DFT results

Calculations on an O atom (bonded to 2 In, 1 Ga and 1 Zn; 3.01 Å from the defect) at an O vacancy holding two H (charge 0; as two H on metals; the missing O was bonded to 2 In, 1 Ga and 1 Zn; nearest metals Ga at 2.1 Å, In at 2.2 Å, Zn at 2.3 Å, In at 2.5 Å and Zn at 3.2 Å) in amorphous InGaZnO4 with r²SCAN (remark: not checked against measurements; a learned potential made the glass; with the core hole its sign may differ) yield a ΔE_B(O 1s, initial state) with respect to the pristine-film O average of 0.64 eV and an initial-state contribution to the O 1s binding energy shift, referenced to the same atom with no defect present of 0.05 eV.